Relaxed structures from a DFT study of interstitial Pt in MgZnSe2 (P-4m2)

They can include metastable forms and reference structures, such as a clean host or a free molecule. Learned potentials proposed many of the starting structures, and made any amorphous part.

A periodic cell (Mg12PtSe24Zn12, charge +3, net moment 1 μB), relaxed in DD-RSH-CAM:
49
Lattice="-4.0806 -8.1612 -5.8158 4.0806 -8.1612 5.8158 -8.1612 4.0806 5.8158" pbc="T T T"
Zn -2.164 -6.208 -2.995
Zn -6 -6.128 -2.859
Se -2.02 -12.269 -1.552
Se -6.179 -8.157 -1.494
Se -2.065 -8.167 -1.531
Se -2.252 -3.926 -1.541
Se -5.9 -3.904 -1.436
Mg -4.108 -8.215 -0.057
Mg -0.059 -4.002 -0.033
Mg -0.052 -0.106 -0.021
Mg -8.149 -4.02 0.062
Mg -4.035 -4.331 0.325
Se -0.057 -14.331 1.416
Se -4.219 -10.241 1.442
Se 0.029 -10.214 1.438
Se -0.024 -6.11 1.385
Se -8.099 -6.117 1.473
Se -4.077 -2.068 1.49
Se 0.014 -2.056 1.528
Se -8.206 -2.02 1.592
Se -4.016 -6.37 1.673
Zn -2.183 -10.22 2.613
Zn -6.137 -6.182 2.946
Zn -1.904 -6.152 2.899
Zn -10.142 -6.123 2.859
Zn -1.967 -2.045 2.938
Zn -6.183 -10.232 2.97
Zn -6.179 -2.056 2.96
Se -1.781 -8.371 4.343
Se 1.838 -8.368 4.266
Se -6.047 -8.201 4.341
Se -6.074 -4.117 4.284
Se -2.015 -4.13 4.271
Se -6.158 -0.021 4.326
Se -6.124 -12.239 4.381
Pt 0.023 -10.226 4.369
Mg -8.135 -8.233 5.738
Mg 0.024 -4.093 5.749
Mg -8.149 -4.046 5.706
Mg -3.995 -8.282 5.794
Mg -4.04 -4.07 5.774
Mg -4.128 -0.043 5.866
Mg 0.067 -7.965 6.146
Se -3.856 -6.167 7.193
Se -4.11 -2.11 7.364
Se 0.073 -5.926 7.501
Zn -5.896 -6.155 8.387
Zn -6.203 -1.982 8.604
Zn -1.995 -6.109 8.839

A periodic cell (Mg12PtSe24Zn12, charge +2), relaxed in DD-RSH-CAM:
49
Lattice="-4.0806 -8.1612 -5.8158 4.0806 -8.1612 5.8158 -8.1612 4.0806 5.8158" pbc="T T T"
Se -3.821 -6.347 -4.257
Zn -6.073 -6.246 -2.935
Zn -1.959 -6.065 -2.471
Zn -1.988 -10.206 -2.423
Se -5.979 -4.146 -1.636
Se -1.956 -12.343 -1.361
Se -6.166 -8.122 -1.4
Se -1.961 -3.949 -1.358
Se -2.017 -8.116 -1.118
Mg -8.143 -4.112 -0.41
Mg -4.077 -4.065 0.045
Mg -4.182 -8.131 0.172
Mg 0.1 -8.119 0.247
Se 0.056 -10.298 1.515
Se -4.058 -10.243 1.494
Se -8.39 -5.917 1.489
Pt -10.184 -4.087 1.53
Se -8.373 -2.255 1.456
Se -4.095 -2.018 1.517
Se -4.175 -6.057 1.579
Se -0.03 -5.988 1.587
Se 0.231 -1.817 1.611
Zn -6.174 -10.18 2.721
Zn -2.007 -10.212 2.856
Zn -2.105 -6.112 2.949
Zn -6.212 -6.01 2.944
Zn -6.146 -2.133 2.898
Zn -2.093 -1.937 2.979
Se -6.148 -12.294 3.984
Se -6.199 -8.17 4.153
Se 1.994 -8.178 4.196
Se -6.207 -0.009 4.16
Se -2.084 -8.21 4.29
Se -2 -4.026 4.273
Se -6.184 -4.055 4.376
Mg -4.201 -8.259 5.68
Mg -0.013 -8.21 5.74
Mg -4.253 0.08 5.744
Mg -4.057 -4.069 5.763
Mg -0.002 -4.108 5.824
Mg -8.014 -8.267 5.87
Mg -8.028 0.111 5.893
Se -4.092 -6.209 7.16
Se 0.109 -6.191 7.24
Se -4.156 -1.974 7.21
Zn -2.018 -6.21 8.479
Zn -6.046 -6.152 8.654
Zn -6.113 -2.007 8.696
Mg -4.076 -4.112 11.314

A periodic cell (Mg12PtSe24Zn12, charge +1, net moment 1 μB), relaxed in DD-RSH-CAM:
49
Lattice="-4.0806 -8.1612 -5.8158 4.0806 -8.1612 5.8158 -8.1612 4.0806 5.8158" pbc="T T T"
Pt -3.168 -8.154 -3.094
Zn -6.268 -6.113 -2.881
Se -2.032 -12.291 -1.453
Se -6.186 -8.167 -1.51
Se -6.201 -4.082 -1.502
Se -2.071 -4.034 -1.449
Se -1.934 -8.169 -1.124
Mg -8.238 -4.078 0.029
Mg -4.167 -4.087 -0.006
Mg -4.198 -8.165 0.063
Se -0.128 -14.343 1.494
Se -0.024 -10.275 1.529
Se -4.123 -10.225 1.503
Se -8.123 -6.141 1.498
Se -4.107 -6.105 1.503
Se 0.003 -6.06 1.517
Se -8.14 -2.003 1.482
Se -4.136 -2.037 1.471
Se -0.099 -1.986 1.488
Zn -6.145 -10.222 2.896
Zn -2.096 -10.216 2.902
Zn 2.025 -10.211 2.896
Zn -10.089 -6.306 2.893
Zn -6.103 -6.131 2.93
Zn -2.065 -6.123 2.88
Zn -6.126 -2.02 2.914
Zn -2.157 -2.044 2.912
Zn -10.106 -1.837 2.876
Se -6.15 -12.25 4.294
Se -6.103 -8.184 4.294
Se -2.054 -8.16 4.257
Se 1.954 -8.166 4.253
Se -6.074 -4.072 4.289
Se -2.041 -4.084 4.273
Se -6.127 0.023 4.292
Mg -8.102 -8.174 5.792
Mg -0.051 -8.162 5.793
Mg -4.059 -8.135 5.78
Mg -4.045 -4.082 5.805
Mg -0.039 -4.077 5.806
Mg -8.132 0.005 5.782
Mg -4.117 -0.022 5.825
Mg -7.891 -4.091 5.993
Se -4.118 -6.12 7.305
Se -0.069 -6.124 7.285
Se -4.1 -2.053 7.319
Zn -2.084 -6.11 8.694
Zn -6.122 -2.039 8.717
Mg -4.158 -4.083 11.488

A periodic cell (Mg12PtSe24Zn12), relaxed in DD-RSH-CAM:
49
Lattice="-4.0806 -8.1612 -5.8158 4.0806 -8.1612 5.8158 -8.1612 4.0806 5.8158" pbc="T T T"
Zn -6.204 -6.161 -2.832
Zn -2.043 -6.126 -2.434
Se -2.021 -12.235 -1.569
Se -6.117 -8.193 -1.468
Se -6.136 -4.112 -1.522
Se -2.025 -8.263 -1.351
Se -2.054 -3.991 -1.346
Mg -8.243 -4.089 -0.075
Mg -4.11 -8.195 0.073
Mg 0.054 -8.208 0.087
Mg 0.029 -4.051 0.083
Mg -4.164 -4.042 0.059
Se -0.32 -14.306 1.285
Se -7.772 -2.047 1.284
Se -4.071 -10.27 1.489
Se 0.006 -10.285 1.5
Se -8.179 -6.095 1.466
Se -4.066 -6.111 1.493
Se 0.025 -6.127 1.504
Se 0.016 -1.991 1.522
Se -4.067 -2.019 1.56
Zn -6.14 -10.247 2.822
Zn -6.131 -6.095 2.831
Zn -2.038 -10.236 2.894
Zn -10.189 -6.108 2.885
Zn -2.016 -6.127 2.889
Zn -2.012 -2.054 2.917
Zn -6.038 -2.046 3.05
Se -6.15 -12.308 4.174
Se -6.127 -8.169 4.162
Se -2.024 -8.17 4.247
Se 2.029 -8.224 4.252
Se -6.123 -4.126 4.329
Se -2.011 -4.101 4.303
Se -6.142 0.025 4.336
Mg -8.114 -8.171 5.728
Mg -4.117 -8.182 5.702
Mg 0.002 -8.206 5.776
Mg -4.056 -4.126 5.795
Mg 0.053 -4.129 5.783
Mg -4.094 0.001 5.826
Pt -6.083 -10.219 6.827
Se -4.11 -6.186 7.258
Se 0.001 -6.174 7.283
Se -4.106 -2.072 7.268
Zn -2.062 -6.195 8.614
Zn -6.12 -6.173 8.68
Zn -6.102 -2.07 8.732
Mg -4.062 -4.118 11.543

A periodic cell (Mg12PtSe24Zn12, charge -1, net moment 1 μB), relaxed in DD-RSH-CAM:
49
Lattice="-4.0806 -8.1612 -5.8158 4.0806 -8.1612 5.8158 -8.1612 4.0806 5.8158" pbc="T T T"
Zn -6.318 -6.13 -2.737
Se -2.036 -4.129 -1.566
Se -2.023 -12.256 -1.489
Se -2.035 -8.135 -1.536
Se -6.137 -8.212 -1.425
Se -6.206 -4.051 -1.429
Mg -4.067 -4.08 -0.062
Mg -4.044 -12.259 0.045
Mg -4.045 -8.181 0.013
Mg -0.03 -4.096 -0.01
Mg -8.33 -3.92 0.012
Mg -8.129 -8.163 0.135
Se -4.111 -10.213 1.538
Se -0.022 -10.222 1.489
Se -4.025 -6.095 1.464
Se -0.003 -6.14 1.51
Se -8.179 -6.022 1.47
Se -3.973 -2.077 1.511
Se 0.048 -2.043 1.492
Se -0.232 -14.29 1.627
Se -7.883 -2.04 1.681
Zn -10.173 -2.057 2.697
Zn -6.105 -5.941 2.775
Zn -2.053 -10.225 2.9
Zn 2.026 -10.23 2.892
Zn -10.172 -6.125 2.934
Zn -2.028 -6.148 2.942
Zn 2.039 -6.145 2.929
Zn -1.951 -2.055 2.92
Zn -6.126 -10.237 3.08
Zn -5.881 -2.064 3.077
Se -6.164 -12.486 4.169
Se -6.16 -7.978 4.163
Se -2.071 -8.196 4.329
Se 2.062 -8.199 4.309
Se -1.999 -4.097 4.34
Se -6.04 -4.107 4.407
Se -6.063 -0.029 4.422
Mg -8.103 -12.189 5.823
Pt -6.225 -10.204 5.808
Mg -4.204 -8.353 5.776
Mg -8.102 -8.23 5.825
Mg 0.012 -8.222 5.786
Mg -8.167 -4.097 5.797
Mg -4.003 -4.137 5.901
Se -4.143 -6.264 7.25
Se -0.035 -6.195 7.294
Se -4.059 -2.082 7.385
Zn -2.113 -6.36 8.601

A periodic cell (Mg12PtSe24Zn12, charge -2), relaxed in DD-RSH-CAM:
49
Lattice="-4.0806 -8.1612 -5.8158 4.0806 -8.1612 5.8158 -8.1612 4.0806 5.8158" pbc="T T T"
Zn -6.39 -6.122 -2.712
Se -2.032 -4.139 -1.586
Se -2 -12.254 -1.476
Se -2.033 -8.118 -1.548
Se -6.158 -8.217 -1.388
Se -6.253 -4.033 -1.399
Mg -4.073 -4.066 -0.095
Mg -4.04 -8.179 0.012
Mg -0.034 -4.088 -0.013
Mg -8.416 -3.83 0.007
Mg -4.026 -12.275 0.057
Mg -8.13 -8.152 0.192
Se -4.013 -6.071 1.436
Se -8.196 -5.958 1.437
Se -4.119 -10.218 1.54
Se -0.024 -10.23 1.48
Se 0.002 -6.14 1.514
Se -3.921 -2.083 1.51
Se 0.064 -2.028 1.492
Se -0.354 -14.277 1.692
Se -7.765 -2.029 1.737
Zn -10.16 -2.053 2.584
Zn -6.118 -5.879 2.736
Zn -2.055 -10.238 2.897
Zn -2.034 -6.157 2.941
Zn -10.152 -6.12 2.94
Zn 2.052 -6.149 2.94
Zn -1.92 -2.044 2.934
Zn -5.814 -2.055 3.113
Zn -6.111 -10.245 3.172
Se -6.189 -12.592 4.102
Se -6.174 -7.877 4.077
Se -2.09 -8.205 4.328
Se 2.084 -8.206 4.318
Se -1.985 -4.103 4.345
Se -6.008 -4.096 4.432
Se -6.044 -0.035 4.463
Mg -4.279 -8.444 5.746
Mg -8.041 -12.129 5.841
Pt -6.226 -10.2 5.806
Mg -8.037 -8.276 5.832
Mg 0.013 -8.238 5.771
Mg -8.16 -4.099 5.786
Mg -3.983 -4.157 5.93
Se -4.181 -6.326 7.201
Se -0.081 -6.226 7.277
Se -4.041 -2.094 7.41
Zn -2.168 -6.425 8.571
Zn -6.13 -6.15 8.699

A periodic cell (Mg12PtSe24Zn12, charge +2, net moment 2 μB), relaxed in DD-RSH-CAM:
49
Lattice="-4.0806 -8.1612 -5.8158 4.0806 -8.1612 5.8158 -8.1612 4.0806 5.8158" pbc="T T T"
Zn -6.114 -6.204 -2.915
Zn -2.027 -10.416 -2.736
Zn -2.01 -5.924 -2.745
Se -2.049 -8.171 -1.563
Se -5.94 -4.099 -1.643
Se -6.146 -8.163 -1.467
Se -2.047 -12.388 -1.421
Se -1.995 -3.941 -1.446
Mg -7.912 -4.083 -0.18
Mg -4.118 -8.185 0.017
Mg -4.044 -4.071 0.034
Se -0.012 -10.214 1.431
Se 0.101 -14.398 1.502
Se -4.091 -10.221 1.523
Se -4.1 -6.131 1.483
Se -0.054 -6.104 1.471
Se -8.231 -6.035 1.498
Pt -10.189 -4.089 1.461
Se -8.218 -2.121 1.488
Se -4.082 -2.023 1.501
Se 0.075 -1.949 1.533
Zn -6.114 -10.154 2.932
Zn -2.019 -10.163 2.859
Zn -6.097 -6.067 2.918
Zn -2.073 -6.132 2.909
Zn -6.093 -2.083 2.917
Zn -2.08 -2.01 2.946
Se 1.875 -8.167 4.218
Se -2.093 -8.174 4.302
Se -6.137 -8.119 4.287
Se -6.089 -4.075 4.325
Se -2.02 -4.074 4.273
Se -6.123 -0.036 4.296
Se -6.105 -12.237 4.443
Mg 3.866 -8.184 5.638
Mg -8.116 -8.206 5.818
Mg -4.119 -8.144 5.803
Mg -0.088 -8.143 5.827
Mg -8.126 -4.066 5.792
Mg -4.031 -4.071 5.817
Mg -0.047 -4.098 5.849
Mg -8.097 0.031 5.838
Mg -4.122 -0.013 5.828
Se -4.043 -6.115 7.335
Se 0.003 -6.123 7.357
Se -4.069 -2.041 7.351
Zn -6.138 -6.095 8.625
Zn -6.163 -2.066 8.642
Zn -2.026 -6.156 8.763

A periodic cell (Mg12PtSe24Zn12, charge +1, net moment 1 μB), relaxed in r2SCAN+rVV10:
49
Lattice="-4.0806 -8.1612 -5.8158 4.0806 -8.1612 5.8158 -8.1612 4.0806 5.8158" pbc="T T T"
Zn -2.146 -10.37 -2.957
Zn -2.155 -5.941 -2.974
Zn -6.136 -6.11 -2.934
Se -6.185 -8.153 -1.559
Se -6.041 -4.078 -1.586
Se -2.018 -12.264 -1.515
Se -2.014 -4.058 -1.521
Se -2.155 -8.167 -1.106
Mg -8.1 -4.082 -0.161
Mg -12.184 -4.098 0.022
Mg -4.061 -4.083 -0.001
Mg -4.372 -8.178 0.166
Se -0.044 -14.259 1.473
Se 0.061 -10.198 1.543
Se -8.018 -6.059 1.499
Se -4.024 -6.096 1.547
Se -8.026 -2.103 1.487
Se -0.042 -2.08 1.5
Se -4.029 -2.038 1.497
Se -4.07 -10.24 1.56
Se 0.052 -6.118 1.566
Pt -9.11 -4.073 2.715
Zn -6.113 -10.224 2.913
Zn -1.989 -10.183 2.886
Zn -1.986 -6.141 2.927
Zn -5.993 -2.051 2.924
Zn -2.046 -2.073 2.927
Zn -6.004 -6.097 2.961
Se -6.117 -12.269 4.258
Se -6.117 -8.168 4.274
Se -2.012 -8.178 4.291
Se 2.092 -8.161 4.298
Se -6.046 -4.065 4.328
Se -2.015 -4.096 4.293
Se -6.144 -0.004 4.257
Mg -4.081 -8.154 5.765
Mg 0.034 -8.157 5.794
Mg -8.139 -8.116 5.803
Mg 0.003 -4.086 5.812
Mg -8.141 -0.046 5.815
Mg -4.135 -0.009 5.779
Mg -8.047 -4.07 5.886
Mg -4.01 -4.082 5.858
Se -4.064 -6.154 7.329
Se 0.004 -6.125 7.321
Se -4.052 -2.007 7.34
Zn -6.077 -6.091 8.73
Zn -2.023 -6.13 8.683
Zn -6.075 -2.065 8.735

A periodic cell (Mg12PtSe24Zn12, charge +1, net moment 1 μB), relaxed in r2SCAN+rVV10:
49
Lattice="-4.0806 -8.1612 -5.8158 4.0806 -8.1612 5.8158 -8.1612 4.0806 5.8158" pbc="T T T"
Zn -2.144 -6.296 -2.957
Zn -6.123 -6.151 -2.891
Se -6.193 -4.071 -1.56
Se -1.989 -12.245 -1.52
Se -6.091 -8.169 -1.52
Se -2.013 -8.186 -1.51
Se -2.16 -4.068 -1.105
Mg -4.045 -12.238 -0.02
Mg -8.09 -8.156 0.04
Mg -4.069 -8.162 -0.004
Mg -8.225 -4.086 -0.041
Mg -4.381 -4.085 0.163
Se -0.041 -14.323 1.499
Se -4.084 -10.202 1.5
Se -0.049 -10.178 1.481
Se -8.13 -6.085 1.524
Se 0.058 -6.119 1.54
Se -8.013 -1.977 1.497
Se -4.068 -6.149 1.555
Se -4.018 -2.009 1.55
Se 0.056 -2.036 1.562
Pt -9.109 -0.005 2.718
Zn -6.107 -10.211 2.87
Zn -2.068 -10.187 2.885
Zn 1.921 -10.038 2.853
Zn -10.154 -6.146 2.919
Zn -6.108 -6.143 2.909
Zn -1.992 -6.093 2.884
Zn -1.975 -2.047 2.928
Zn -5.995 -2.013 2.965
Se -1.969 -8.152 4.225
Se -6.145 -12.245 4.259
Se -6.12 -8.185 4.256
Se 2.057 -8.139 4.291
Se -6.111 -4.086 4.272
Se -2.01 -4.089 4.289
Se -6.044 0.02 4.326
Mg -4.026 -8.159 5.656
Mg -8.104 -8.174 5.839
Mg 0.007 -8.161 5.814
Mg -4.068 -4.071 5.768
Mg -8.128 -4.041 5.807
Mg -8.152 4.033 5.806
Mg -8.048 0.009 5.883
Se -3.954 -6.183 7.307
Se 0.053 -6.119 7.313
Se -4.064 -2.069 7.326
Zn -1.917 -6.131 8.732
Zn -6.079 -2.012 8.726
